Calculated properties

Zr₃Pt₂Si₄ (C2/m), under biaxial strain of +1.5% in the (010) plane, other dimensions fixed | PET-OMat-S (machine-learned potential) | energy relative to the unstrained cell 7.746 meV/atom | mean in-plane stress, positive in tension 4.726 GPa